Calculated properties

| compound | theory | remark | shortest bond from adsorbate C to surface Al [Å] | shortest bond from adsorbate Cl to surface Al [Å] | longest Al-C bond length within the adsorbate [Å] | Al-Cl bond length within the adsorbate [Å] |
|---|---|---|---|---|---|---|
| Al(CH3)3Cl* on Al-terminated θ-CuAl2(001) | rev-vdW-DF2 | some starts fell apart, so it may be short-lived | 2.46 | 2.35 | 2.04 | 2.42 |